BaSr2Tl3S3Cl3 [Cm], -2% (001) biaxial strain; r²SCAN; distance from Sr to its farthest first-shell neighbor 2.941 Å; lattice strain perpendicular to the (001) planes 1.959 %
SrSnO3 [Cmcm], uniaxially strained by +0.8% along [100]; r²SCAN; distance from Sr to its farthest first-shell neighbor 2.641 Å; mean strain normal to the load axis -0.131 %
SrInClBr2 [P21/m], -2.4% (001) biaxial strain; r²SCAN; distance from Sr to its farthest first-shell neighbor 3.134 Å; lattice strain perpendicular to the (001) planes 2.504 %
Sr2Li2HfSe5 [C2/m], -1.5% (001) biaxial strain; HSE06; distance from Sr to its farthest first-shell neighbor 3.292 Å; lattice strain perpendicular to the (001) planes 1.269 %
Sr3Ca3CoCu2Al3 [Cm], 1 GPa; r²SCAN; distance from Sr to its farthest first-shell neighbor 3.357 Å; change in cell volume -3.933 %
SrMoF6 [I4/m], -1% uniaxial strain along [110]; r²SCAN (remark: doubtful: the cells may differ in a second way, such as a distortion that only some of them made, so their differences needn't come from the stated change); distance from Sr to its farthest first-shell neighbor 2.433 Å
Sr6Bi3IBr2 [C2/m], +3% biaxial strain in the (001) plane; HSE06; distance from Sr to its farthest first-shell neighbor 3.599 Å; lattice strain perpendicular to the (001) planes -3.054 %
ordered Sr0.5Ca0.5AlSiO4F [C2], -2.25% (010) biaxial strain; r²SCAN; distance from Sr to its farthest first-shell neighbor 2.603 Å; lattice strain perpendicular to the (010) planes 1.122 %
Sr2TaNO3 [Cmcm], -3.6% (010) biaxial strain; r²SCAN; distance from Sr to its farthest first-shell neighbor 2.766 Å; lattice strain perpendicular to the (010) planes 2.905 %
Sr2TaNbO7 [Cm], -1.5% (001) biaxial strain; r²SCAN; distance from Sr to its farthest first-shell neighbor 2.552 Å; lattice strain perpendicular to the (001) planes 2.067 %
SrHfO3 [Cmcm], +1.5% (001) biaxial strain; r²SCAN; distance from Sr to its farthest first-shell neighbor 2.711 Å; lattice strain perpendicular to the (001) planes -0.748 %
SrO3 [Aea2]; r²SCAN; distance from Sr to its farthest first-shell neighbor 3.268 Å
Ba3Sr4O7 [Immm]; r²SCAN; distance from Sr to its farthest first-shell neighbor 2.726 Å
BaSrPdAg [Amm2]; r²SCAN; distance from Sr to its farthest first-shell neighbor 3.545 Å
ordered RaSr0.5Ca0.5Br4 [C2/m], uniaxially strained by +2% along [010]; r²SCAN; distance from Sr to its farthest first-shell neighbor 3.318 Å
ordered Ba0.5Sr0.5O2 [Cmmm]; r²SCAN; distance from Sr to its farthest first-shell neighbor 2.715 Å
KSrI3 [Cmcm]; r²SCAN; distance from Sr to its farthest first-shell neighbor 3.298 Å
SrAl2O4 [C2], +1.5% (010) biaxial strain; r²SCAN; distance from Sr to its farthest first-shell neighbor 2.726 Å; lattice strain perpendicular to the (010) planes -1.347 %
Sr4ZrPb3O12 [P-1], +0.8% (010) biaxial strain; r²SCAN; distance from Sr to its farthest first-shell neighbor 2.991 Å; lattice strain perpendicular to the (010) planes -0.683 %
SrLi2GeS2Se2 [C2], +1% (001) biaxial strain; r²SCAN; distance from Sr to its farthest first-shell neighbor 3.332 Å; lattice strain perpendicular to the (001) planes -0.650 %
calcium ferrite-type SrIn2O4, +1.6% (001) biaxial strain; r²SCAN; distance from Sr to its farthest first-shell neighbor 2.799 Å; lattice strain perpendicular to the (001) planes -1.344 %